DFT results

We ran transition-state theory on RPBE with r²SCAN+rVV10's prefactor on one adsorbed Pd atom on an Au(100) substrate (remark: the same calculation in r2SCAN+rVV10 missed its lab check on barriers; the prefactor is assumed, and may be tenfold off) and found that its rate per path of exchange with a surface atom (25 °C) is 8.2e+07 s⁻¹, its rate per path of exchange with a surface atom (100 °C) is 6.8e+08 s⁻¹, its rate per path of exchange with a surface atom (250 °C) is 7.6e+09 s⁻¹ and its rate per path of exchange with a surface atom (400 °C) is 2.9e+10 s⁻¹.